At the HSE06 level, the C_O defect in magnetite (triiron tetraoxide) (1/16 substitution) shows a DOS near EF (about ±0.4 eV) of 0.110 states/eV per atom, a spin polarization ratio near the Fermi energy of -99.76 %, a net spin magnetisation per cell of 52 μ_B and a largest local spin magnetic moment μ_spin of 4.085 μ_B.

According to r²SCAN, the neutral Al_i defect in Mg9In2Al (P4/mmm, tetragonal) (48-atom simulation cell) has a DOS near EF (about ±0.4 eV) of 0.371 states/eV per atom.

At the vdW-DF2 level, rock-salt ScS (Fm-3m) shows a DOS near EF (about ±0.4 eV) of 0.661 states/eV per atom.

At the PBEsol level, Ti substituting for Mo (site 1 of 8) in Ta3WMo8 (P1) (1 in 16) shows a DOS near EF (about ±0.4 eV) of 0.523 states/eV per atom.

According to LDA, SnSi3C2Ge2 (Fmm2) (remark: doubtful) has a DOS near EF (about ±0.4 eV) of 0.229 states/eV per atom.

According to HISS, Sn substituting for Mn (next to 6 Te and 1 Ti) in Mn2TiCrTe6 (R3) (1 in 8) has a DOS near EF (about ±0.4 eV) of 0.304 states/eV per atom, a spin polarization ratio near the Fermi energy of 10.74 %, a net spin magnetisation per cell of 6.396 μ_B and a largest local spin magnetic moment μ_spin of 4.624 μ_B.

According to PBEsol, a neutral Ta-on-Ru antisite in Ta3NbW2Ru2 (Pmm2) (32-atom cell) has a DOS near EF (about ±0.4 eV) of 0.542 states/eV per atom.

At the LDA level, the neutral O_i defect in CaMg8Al4 (C2/m, monoclinic) (26-atom simulation cell) shows a DOS near EF (about ±0.4 eV) of 0.374 states/eV per atom.

At the EV93 level, Hf2Ni3Cu4 (C2/m) shows a DOS near EF (about ±0.4 eV) of 0.536 states/eV per atom.

According to vdW-DF3-opt1, Pd2Ag7 (P-62m, hexagonal) has a DOS near EF (about ±0.4 eV) of 0.321 states/eV per atom.

At the r²SCAN level, the As_Sb defect in Ni9Zn2Sb (P4/mmm, tetragonal) (1/4 substitution) shows a DOS near EF (about ±0.4 eV) of 0.753 states/eV per atom, a spin polarization ratio near the Fermi energy of -46.69 %, a net spin magnetisation per cell of 11.95 μ_B and a largest local spin magnetic moment μ_spin of 0.541 μ_B.

According to PBEsol, the Al_Mg defect in Mg3Zr4 (P63/m, hexagonal) (1/12 substitution) has a DOS near EF (about ±0.4 eV) of 0.848 states/eV per atom.

According to PBEsol, the Sn_Al defect (next to 8 Al, 2 Mo and 2 Nb) in TaNbMoAl9 (Fmm2, orthorhombic) (1/27 substitution) has a DOS near EF (about ±0.4 eV) of 0.377 states/eV per atom.

At the HSE12 level, the W_Ti defect in CrTi2Ge2 (P4/mbm, tetragonal) (1/12 substitution) shows a DOS near EF (about ±0.4 eV) of 0.281 states/eV per atom.

According to TM, the Zr_Ca defect (next to 12 Au and 2 Ca) in Ca2Au3Bi (P6/mmm, hexagonal) (1/12 substitution) (remark: doubtful) has a DOS near EF (about ±0.4 eV) of 0.364 states/eV per atom.

At the HSEsol level, ScZrIrAg (F-43m, cubic) shows a DOS near EF (about ±0.4 eV) of 0.573 states/eV per atom.

At the r²SCAN-L level, the Hg_Ag defect in MgSc4AgZn2 (R-3m, rhombohedral) (25% Hg substitution) shows a DOS near EF (about ±0.4 eV) of 0.870 states/eV per atom.

At the vdW-DF2 level, D022 titanium trialuminide shows a DOS near EF (about ±0.4 eV) of 0.469 states/eV per atom.

At the HSE06 level, a neutral Ge vacancy in BaAlGe (P63/mmc) (48-atom cell) shows a DOS near EF (about ±0.4 eV) of 0.434 states/eV per atom.

According to PBEsol, Te substituting for As (4-fold site) in Ca2AgCu4As3 (C222) (1 in 9) has a DOS near EF (about ±0.4 eV) of 0.301 states/eV per atom.

According to HSE06, IrCo2Ga (F-43m) has a DOS near EF (about ±0.4 eV) of 0.362 states/eV per atom, a spin polarization ratio near the Fermi energy of -38.36 % and a largest local spin magnetic moment μ_spin of 2.051 μ_B.

At the HSE12 level, the neutral V_C defect in Ti4C2PSe (P-6m2, hexagonal) (32-atom simulation cell) shows a DOS near EF (about ±0.4 eV) of 0.276 states/eV per atom.

According to HSE06, Ta3W2Mo (Pm, monoclinic) has a DOS near EF (about ±0.4 eV) of 0.640 states/eV per atom.

At the PBEsol level, the Cu_Pd defect (site 2 of 4) in Sr4Pd5Zn3 (P-6m2, hexagonal) (1/15 substitution) shows a DOS near EF (about ±0.4 eV) of 0.416 states/eV per atom.

At the HISS level, the neutral H_i defect in Zr3NbC4 (Cmmm, orthorhombic) (32-atom simulation cell) shows a DOS near EF (about ±0.4 eV) of 0.172 states/eV per atom.

At the HSE06 level, Se substituting for S in Ti7As2S2 (Imm2) (1 in 6) shows a DOS near EF (about ±0.4 eV) of 0.444 states/eV per atom.

According to r²SCAN, the neutral V_Rh defect (14-fold site) in La3Rh9B2Ge (P-3m1, trigonal) (30-atom simulation cell) has a DOS near EF (about ±0.4 eV) of 0.470 states/eV per atom.

At the PBEsol level, the neutral V_Pd defect (site 4 of 5) in BaCaPd10 (Pmmm, orthorhombic) (24-atom simulation cell) shows a DOS near EF (about ±0.4 eV) of 0.877 states/eV per atom.

According to r²SCAN, Co substituting for Pd (3-fold site) in Sr2Pd4As3 (I-4m2) (1 in 20) has a DOS near EF (about ±0.4 eV) of 0.427 states/eV per atom.

At the PBEsol level, the neutral Cu_Ti defect in TiCuAl6 (Cmmm, orthorhombic) (32-atom simulation cell) shows a DOS near EF (about ±0.4 eV) of 0.397 states/eV per atom.

At the BEEF-vdW level, Ge substituting for Si (9-fold site) in BaRh6Si4 (P-6m2) (1 in 12) shows a DOS near EF (about ±0.4 eV) of 0.375 states/eV per atom.

At the r²SCAN level, a neutral Cu-on-Mg antisite (site 1 of 2) in Mg4Pt5Cu (P4/mmm) (40-atom cell) shows a DOS near EF (about ±0.4 eV) of 0.272 states/eV per atom.